## Rb4Th2(P2Se6)3 (space group P-1), N_Se center, 2i Wyckoff site with reduced coordinates (0.11, 0.27, 0.83)
r2SCAN+rVV10 with HSE06 band edges results
transition level above valence band (0/-1): 0.68 eV
transition level below conduction band (0/-1): 1.66 eV

## ordered Hf0.5Zr0.5O2 (space group Pc), Ga_Hf–Ga_Hf pair, chemically ordered alloy
r²SCAN results
remark: some electrons of Ga_Hf–Ga_Hf(-4) may be the host's own
transition level above valence band (-2/-4): 4.47 eV